DFT results

LDA run on TiRuAl2 [F-43m] finished: calculated largest gap near E_F = 0.446 eV, calculated E_gap (HOMO-LUMO) = 0.446 eV
r²SCAN run on Ag2CuSn [Pmmn], (100) slab, t_film = 9.2 Å finished: calculated band gap = 0.00 eV